Crystal	Symmetry	System	Theory	Remark	Result
wurtzite aluminium nitride	-	N interstitial, total spin moment of 1 μB in the +2 charge state and 2 μB in the +1 charge state	DD-r2SCAN	such values missed their lab check	emission bandwidth at 0 K for electron capture by a center of charge +2 0.63 eV
aluminium	Fm-3m, no. 225	Mn_Al-O_i pair, 108-site supercell, pair separation 3.41 Å, 2 common host neighbors, O coordinated by 4 Al	PBEsol on rescaled r2SCAN geometries	not checked against measurements; may not be converged with the k-mesh	binding energy (positive for attraction) -0.002 eV